BF₃ adsorbed on the Rh(100) surface by rev-vdW-DF2 (remark: this method missed its lab check) => adsorption energy E_ads (negative = bound) -0.20 eV, formation energy (gas-phase references: HF, BH₃, H₂) -4.35 eV